Calculated properties

| Compound | System | Theory | Result |
|---|---|---|---|
| the first transition state in the aqueous cleavage of the Si-C bond of Si(OH)3-CH2SiH3 (a cluster model of SiC or SiCO) by OH⁻ | 1 further explicit water, etchant at 1 mol/L, associative path; at this point: Si-O forms and H transfer | ωB97M-V/SMD//B3LYP-D4 | WBI(Si–C_leaving) 0.74; intrinsic atomic orbital (IAO) charge on the Si center 1.79 e; IAO partial charge of the leaving carbon atom -1.12 e; bond order (Wiberg) of the nascent Si–O bond 0.22 |
| intermediate in the aqueous cleavage of the Si-C bond of Si(OH)3-CH2Cl (a cluster model of a low-k film, as made or after a plasma) by F⁻ | 3 further explicit waters, etchant at 1 mol/L, associative path; at this point: adduct | ωB97M-V/SMD//B3LYP-D4 | WBI(Si–C_leaving) 0.70; intrinsic atomic orbital (IAO) charge on the Si center 1.82 e; IAO partial charge of the leaving carbon atom -0.69 e; WBI(Si–F, new bond) 0.43 |
| intermediate in the aqueous cleavage of the Si-C bond of Si(OH)3-CH2SiH3 (a cluster model of SiC or SiCO) by water | 4 further explicit waters, in pure water, associative path; at this point: adduct | ωB97M-V/SMD//B3LYP-D4 | WBI(Si–C_leaving) 0.72; intrinsic atomic orbital (IAO) charge on the Si center 1.77 e; IAO partial charge of the leaving carbon atom -1.11 e |